Calculated properties

At the HSE level, HfZr2Ag [P4/mmm] shows a density of states within about 0.2 eV of the Fermi level of 0.631 states/eV per atom and a mean Fermi velocity of 2.976 10⁵ m/s. According to PET-MAD-S 1.6 (machine-learned potential), BaCaAg2Te2F2 [P4mm] (remark: without LO-TO splitting) has a highest zone-center phonon frequency of 259 cm⁻¹. According to GGA-PBEsol, MgGa2Ge [P4/mmm] (remark: without LO-TO splitting) has a highest zone-center phonon frequency of 221 cm⁻¹. According to r²SCAN, HfZrPd2Cu2Al2 [P-4m2] has a resistivity at 300 K of 37 μΩ cm.